Calculated properties

formula  space group  method  remark  result
C<sub>6</sub>H<sub>5</sub>NS<sub>4</sub>  P2<sub>1</sub>/c  r²SCAN+rVV10 shifted to the HSE06 gap  -  n<sub>∞</sub> 2.01; optical dielectric constant 4.04; n at 589 nm 2.14; long-wavelength Δn 0.147; birefringence Δn at 589 nm 0.176; Abbe's number 7.6
Fr<sub>2</sub>NaEuI<sub>6</sub>  Fm-3m  HSE  -  calculated band gap 0.4 eV
SrVGe<sub>3</sub>  P6<sub>3</sub>/mmc  r²SCAN  With all its spins parallel, the crystal lies 6.0 meV per spin above this order in r2SCAN, which is far less than in the model. So its spins don't follow the model, and none of these values can be relied on  mean combined spin moment of each V atom and the polarization it induces 0.63 μ_B
BaSn(AsO<sub>4</sub>)<sub>2</sub>  P-3  r²SCAN  -  elastic stiffness constant C<sub>11</sub> 96.0 GPa; elastic stiffness constant C<sub>12</sub> 19.9 GPa; elastic stiffness constant C<sub>13</sub> 31.7 GPa; elastic stiffness constant C<sub>33</sub> 68.6 GPa; elastic stiffness constant C<sub>44</sub> 34.6 GPa; elastic stiffness constant C<sub>14</sub> 4.3 GPa
Y2In3PuTe6  C2/m  r²SCAN+rVV10  -  main component V<sub>zz</sub> of the EFG tensor at Y -0.48 ×10²¹ V/m²; EFG asymmetry parameter η at the Y site 0.10
BaSrPt<sub>2</sub>Ga<sub>4</sub>  Amm2  r²SCAN  -  unscreened free-carrier plasma energy ħω_p 3.96 eV; unscreened plasma energy (minimum over polarisation directions) 3.34 eV; lowest plasmon frequency 12.04 eV; −ε<sub>1</sub>/ε<sub>2</sub> at 633 nm 0.47; fraction of incident sunlight absorbed by an opaque specimen 42 %; T<sub>lum</sub> (film thickness 10 nm) 37 %
Mo<sub>2</sub>CoIr<sub>5</sub>  Amm2  r²SCAN  -  main component V<sub>zz</sub> of the EFG tensor at Co -2.14 ×10²¹ V/m²; EFG asymmetry parameter η at the Co site 0.35; Co quadrupolar coupling magnitude 21.8 MHz; highest nuclear quadrupole resonance frequency of cobalt 4.61 MHz
C<sub>14</sub>H<sub>10</sub>ClNO<sub>2</sub>  P-1  r²SCAN+rVV10  -  calculated band gap 3.9 eV
Sc<sub>3</sub>CrFe<sub>8</sub>  R3m  r²SCAN  -  ρλ along the worst axis 22.6 ×10⁻¹⁶ Ω m²; transport spin polarisation 65 %
Y4Cu2Ga5  P2/m  r²SCAN  -  Ga 4p orbital occupancy per atom 2.2; E<sub>F</sub>-referenced center of mass of the occupied Ga 4p partial DOS -2.39 eV
Cu<sub>3</sub>Si  P6<sub>3</sub>/mmc  r²SCAN  -  ε<sub>1</sub> at 633 nm 1.8; ε″(633 nm) 11
GdBi<sub>4</sub>O<sub>8</sub>  Cm  r²SCAN  -  mass density 8.75 g/cm³
K<sub>2</sub>BaSrCl<sub>6</sub>  P2<sub>1</sub>/c  r²SCAN+rVV10  -  first-neighbor distance r(Sr–Cl) 2.85 Å; first-neighbor distance r(Ba–Cl) 3.02 Å; first-neighbor distance r(K–Cl) 3.11 Å
Ag<sub>2</sub>GeF<sub>7</sub>  C2/c  r²SCAN  -  effective mass of holes at an angle of 6° to [10−1] 26 m_e; hole effective mass along b 43 m_e
Hf<sub>2</sub>ZrPd<sub>3</sub>  Cmmm  r²SCAN  -  Zr quadrupolar coupling magnitude 6.14 MHz; highest nuclear quadrupole resonance frequency of zirconium 1.80 MHz
CaP3  C2/m  HSE  -  calculated band gap 0.1 eV
C<sub>2</sub>H<sub>5</sub>KN<sub>3</sub>O<sub>3</sub>PS<sub>2</sub>  P-1  r²SCAN+rVV10  -  K 3p orbital occupancy per atom 6.0; K 3p-band center vs. VBM (occupied states) -12.03 eV; C 2p orbital occupancy per atom 1.6; C 2p-band center vs. VBM (occupied states) -7.03 eV; P 3p orbital occupancy per atom 1.9; P 3p-band center vs. VBM (occupied states) -6.23 eV
YZn4Ga3  P4/mmm  r²SCAN  -  ρλ along the worst axis 24.1 ×10⁻¹⁶ Ω m²
Li<sub>2</sub>Cr<sub>3</sub>(P<sub>2</sub>O<sub>7</sub>)<sub>2</sub>  P-1  r²SCAN+U  -  energy above the ground-state hull 58 meV atom⁻¹; mass density 3.29 g/cm³
KBaCuH<sub>4</sub>  P2<sub>1</sub>/m  r²SCAN  -  K 3p orbital occupancy per atom 6.0; K 3p-band center vs. VBM (occupied states) -14.17 eV; Ba 5p orbital occupancy per atom 6.0; Ba 5p-band center vs. VBM (occupied states) -12.67 eV; Cu 3d orbital occupancy per atom 9.8; Cu 3d-band center vs. VBM (occupied states) -1.69 eV
TaVRhIr  I-4m2  r²SCAN  -  largest on-site spin moment (sphere-integrated) 1.47 μ_B
LaZn11Al  C2/m  r²SCAN  -  average volume of lanthanum atoms by Bader partitioning 21.8 Å3; average volume of zinc atoms by Bader partitioning 15.7 Å3; average volume of aluminum atoms by Bader partitioning 11.9 Å3
Ca<sub>5</sub>Ga<sub>4</sub>  C2/m  r²SCAN  -  L* (CIELAB colour) 79; CIE 1976 a* coordinate -3; b* value 5; chroma in the CIE L*a*b* colour space 6
C<sub>4</sub>H<sub>12</sub>N<sub>2</sub>O<sub>13</sub>Sr<sub>2</sub>  P-1  r²SCAN+rVV10 shifted to the HSE06 gap  -  n<sub>∞</sub> 1.55; optical dielectric constant 2.41; n at 589 nm 1.57; long-wavelength Δn 0.053; birefringence Δn at 589 nm 0.055; Abbe's number 52